crystal	symmetry	system	theory	highest long-lived on-site d-electron moment in the paramagnetic (PM) phase [μ_B]	largest equal-time local magnetic moment of any d shell [μ_B]
FeRhCoSi	#216	uniaxial [001] strain of +2%	PBEsol+DMFT	2.684	2.849